DFT results

Task: estimate the r²SCAN+rVV10 result for tBuNH2 adsorbed on bare TiN(100) (coverage 0.86 per nm², intact).
Answer: adsorption-induced deformation energy of the surface 0.08 eV, E_def(adsorbate) 0.04 eV, adsorbate-surface interaction energy E_int at the adsorbed geometry -1.33 eV and non-local dispersion part of the adsorption energy -0.42 eV

Q: What does r²SCAN+rVV10 give for SiMeCl3 adsorbed on β-Si3N4(0001) with 6.0 NH2 and 6.0 NH per nm² (molecular adsorption, coverage 0.67 nm⁻²)?
A: The adsorption-induced deformation energy of the surface is 0.01 eV, the E_def(adsorbate) is 0.01 eV, the adsorbate-surface interaction energy E_int at the adsorbed geometry is -0.46 eV and the non-local dispersion part of the adsorption energy is -0.26 eV.

Task: estimate the r²SCAN+rVV10 result for SiBr4 adsorbed on fluorinated α-Al2O3(0001), with 15.3 bridging F per nm² (coverage 0.73 per nm², intact).
Answer: adsorption-induced deformation energy of the surface 0.00 eV, E_def(adsorbate) 0.00 eV, adsorbate-surface interaction energy E_int at the adsorbed geometry -0.37 eV, non-local dispersion part of the adsorption energy -0.30 eV, change in zero-point energy upon adsorption 0.01 eV and highest harmonic ν̃ of the adsorbate 490 1/cm

Q: What does r²SCAN+rVV10 give for SiH3(NiPr2) adsorbed on bare CoSi2(111), ending in a Si-Co-Si trilayer (coverage 0.91 per nm², intact) (remark: at best metastable, as a reacted form is lower in r2SCAN+rVV10)?
A: The adsorption-induced deformation energy of the surface is 0.04 eV, the E_def(adsorbate) is 0.15 eV, the adsorbate-surface interaction energy E_int at the adsorbed geometry is -0.93 eV and the non-local dispersion part of the adsorption energy is -0.45 eV.

Q: What does r²SCAN+rVV10 give for Si(nPr)Cl3 adsorbed on amorphous SiO2 with 2.1 OSiMe3 and 2.1 OH per nm² (molecular adsorption, coverage 0.69 nm⁻²) (remark: distant slab atoms move, so it may depend on the cell's size; one small patch, and a learned potential made the glass; the surface is metastable, as it has a lower form)?
A: The adsorption-induced deformation energy of the surface is 0.08 eV, the E_def(adsorbate) is 0.01 eV, the adsorbate-surface interaction energy E_int at the adsorbed geometry is -0.74 eV and the non-local dispersion part of the adsorption energy is -0.52 eV.

Task: estimate the r²SCAN+rVV10 result for Si2Cl6 on the bare p(2×2)-reconstructed Si(100) surface with buckled dimers (molecular adsorption, coverage 0.85 nm⁻²) (remark: at best metastable, as a reacted form is lower in r2SCAN+rVV10).
Answer: adsorption-induced deformation energy of the surface 0.36 eV, E_def(adsorbate) 2.96 eV, adsorbate-surface interaction energy E_int at the adsorbed geometry -4.45 eV and non-local dispersion part of the adsorption energy -0.54 eV

Q: What does r²SCAN+rVV10 give for ZnEt2 adsorbed on Ge(100)-(2×1), with one H on each dimer atom (molecular adsorption, coverage 0.78 nm⁻²) (remark: at best metastable, as a reacted form is lower in r2SCAN+rVV10)?
A: The adsorption-induced deformation energy of the surface is 0.01 eV, the E_def(adsorbate) is 0.01 eV, the adsorbate-surface interaction energy E_int at the adsorbed geometry is -0.60 eV and the non-local dispersion part of the adsorption energy is -0.37 eV.

Q: What does r²SCAN+rVV10 give for AlMe2Cl adsorbed on fluorinated wurtzite ZnO(0001), with 5.6 bridging F per nm² (coverage 0.92 per nm², intact) (remark: the slab has an unscreened polarization field; at best metastable, as a reacted form is lower in r2SCAN+rVV10; a bond of the surface opens)?
A: The adsorption-induced deformation energy of the surface is 1.08 eV, the E_def(adsorbate) is 0.79 eV, the adsorbate-surface interaction energy E_int at the adsorbed geometry is -4.43 eV and the non-local dispersion part of the adsorption energy is -0.36 eV.